SiPF₇ (P1, triclinic); BSE on r²SCAN; X-ray linear dichroism (XLD) at the phosphorus K edge 1.88 Mb; redshift of the first phosphorus K-edge peak from the conduction band onset by the Bethe-Salpeter equation 7.1 eV
PF₃ (Cmc2₁, orthorhombic); BSE on r²SCAN; X-ray linear dichroism (XLD) at the phosphorus K edge 1.20 Mb; redshift of the first phosphorus K-edge peak from the conduction band onset by the Bethe-Salpeter equation 6.2 eV
PHF4 (Cmcm); BSE on r²SCAN; X-ray linear dichroism (XLD) at the phosphorus K edge 1.59 Mb; redshift of the first phosphorus K-edge peak from the conduction band onset by the Bethe-Salpeter equation 6.5 eV
POF₃ (P-3m1, trigonal); BSE on r²SCAN; X-ray linear dichroism (XLD) at the phosphorus K edge 1.59 Mb; redshift of the first phosphorus K-edge peak from the conduction band onset by the Bethe-Salpeter equation 4.5 eV